## bare cubic TaN(100), distorted versus amorphous SiO2 with 4.1 OH per nm², initial uptake of (2,4-dimethylpentadienyl)(ethylcyclopentadienyl)ruthenium with no inhibitor, precursor at 10 Pa
transition-state theory on r2SCAN+rVV10 (no better than guessing on published processes) results
remark: this method missed its lab check on sticking probabilities; first steps on ideal surfaces, not a film's selectivity; one patch of a glass that a learned potential made; the limits are for a further step that takes 1 s or no time; the slab has a lower form; this approach missed its lab check on selectivity; uptake on SiO2 is rough; uptake on TaN(100) may be too high
lower limit of log10 of the uptake rate on TaN(100) over that on SiO2 (150 °C): 0.0
upper limit of log10 of the uptake rate on TaN(100) over that on SiO2 (150 °C): 7.8